Calculated properties

| compound | space group | case | method | result |
|---|---|---|---|---|
| Cs4BiTaF12 | P-3m1 | -1% uniaxial deformation along [1-100] | DFT-PBE | mean atomic volume 23.6 Å³ per atom |
| WAsI | Pm | -4.5% biaxial strain in the (001) plane | vdW-DF-C09 | mean atomic volume 21.4 Å³ per atom |
| ZrSnS3Se | P3m1 | constrained to the TiSnS3Se lattice | rev-vdW-DF2 | mean nearest-neighbour (NN) spacing 2.571 Å; mean bond length between the Zr site and its 6 nearest neighbours 2.604 Å |
| Ba2TiOF6 | Cc | +1.5% uniaxial deformation along [010] | PET-OMat-S (machine-learned potential) | E(ε) − E(0) 0.623 meV/atom; tension-positive uniaxial stress 0.809 GPa |